Calculated properties

Formula & Symmetry & Theory & Result \\
\hline
CaPd2In2 & P4/nmm & r²SCAN & DOS at the Fermi level 0.45 per eV per atom \\
Y$_{4}$Ni$_{10}$Ga$_{21}$ & C2/m & r²SCAN & shortest Ni–Ga distance 2.34 Å; shortest Y–Ga distance 2.86 Å \\
Ba$_{2}$NiAu$_{6}$Ge & R$\bar{3}$m & r²SCAN & average QTAIM atomic volume of Ba 26.9 Å³; average QTAIM atomic volume of Ni 12.8 Å³; average QTAIM atomic volume of Au 26.2 Å³; average QTAIM atomic volume of Ge 14.3 Å³ \\
YCu$_{2}$Au$_{4}$Al & R$\bar{3}$m & r²SCAN & DOS(E$_{F}$) (with SOC) 0.36 per eV per atom \\
LaVO$_{4}$ & P4/nbm & r²SCAN & V$_{zz}$(La) 12.5 ×10²¹ V/m²; asymmetry parameter of the electric field gradient at La 0.00; modulus of the lanthanum nuclear quadrupole coupling e²Qq/h 62.1 MHz; highest La NQR frequency 13.3 MHz; V$_{zz}$(V) -6.16 ×10²¹ V/m²; asymmetry parameter of the electric field gradient at V 0.00 \\
FeOCl-type ZrNI & - & r2SCAN+rVV10 & effective mass of electrons along the crystallographic b axis 0.31 m₀; electron mass parallel to the a-axis 0.32 m₀ \\
Tl2CuBr3Cl & Immm & r2SCAN+rVV10 & computed band-gap energy 0.00 eV \\
C$_{16}$H$_{13}$NO$_{3}$S$_{2}$ & P2$_{1}$ & r2SCAN+rVV10 & m*$_{DOS}$ (electrons) 12 m₀; 300 K effective density of conduction-band states N$_{C}$ 1.1e+21 cm^-3; CB1–CB2 separation 0.00 eV; hole effective mass m$_{p}$* 5.3 m₀; density of states effective mass of holes 10 m₀; effective density of states at the valence band edge at 300 K 7.9e+20 cm^-3 \\